Calculated properties

Cd4ZnSeTe4 in I-4m2, No. 119, -2.25% (001) biaxial strain by PBEsol+D3(BJ) -> energy relative to the unstrained cell 4.709 meV/atom, mean in-plane stress, positive in tension -1.054 GPa
Nb3W5 in Cmmm, No. 65 by BLYP -> density of states within about 0.2 eV of the Fermi level 0.474 states/eV per atom
TiAgZn2 in Fm-3m, No. 225, constrained to the ZrAgZn2 lattice by DFT (PBEsol) -> lowest optical phonon at the zone centre (negative if imaginary) 118.5 cm⁻¹
SrMgAu2Si2 in P-3m1, No. 164 by HSEsol -> elastic constant C33 93.02 GPa, elastic constant C44 35.19 GPa, Poisson's ratio (Hill average) 0.273, longitudinal speed of sound in a polycrystal 4.264 km/s, transverse speed of sound in a polycrystal 2.383 km/s, elastic Debye temperature 292.2 K